DFT results

HCl on the (111) face of fluorinated bixbyite Y₂O₃ with 9.3 F/nm² (coverage 0.52 per nm², intact) was studied in r²SCAN+rVV10 (remark: one of several forms of this termination; at best metastable, as a reacted form is lower in r2SCAN+rVV10; a bond of the surface opens), where its shortest bond from adsorbate Cl to surface Y equals 2.89 Å, its shortest hydrogen bond (Cl-H···F, from the adsorbate's H to the acceptor) equals 1.21 Å and its largest change in Cl-H bond length on adsorption equals 0.190 Å.